crystal	space group	functional	result
ErPtSb	F-43m	r2SCAN+rVV10	energy given off on taking up N2 2.50 eV per molecule
GdGa2	P6/mmm	r2SCAN	energy given off on taking up N2 2.93 eV per molecule; mass that the first step takes up as N2 1.6 %